Simulation summary

compound & space group & case & method & average frequency-normalised phonon broadening at 600 K from Boltzmann transport in r2SCAN+U with a modified mass for one element [%] & interband tunnelling share of the lattice thermal conductivity at 600 K (Boltzmann equation, r²SCAN+U, modified mass for one element) [%] & τ$_{4ph}$⁻¹/τ$_{tot}$⁻¹ of heat-carrying modes (600 K, BTE, r²SCAN+U, modified mass for one element) [%] & mean free path above which phonons carry half of the heat at 600 K (Boltzmann transport equation, r²SCAN+U, altered mass for one element) [nm] \\
\hline
BaCr$_2$O$_{14}$P$_4$ & #2 & temperature: 600, mass of: Ba, mass: 24.0 & Boltzmann equation in r2SCAN+U, with Ba's mass set to 24 & 2.54 & 14.08 & 11.9 & 25.1 \\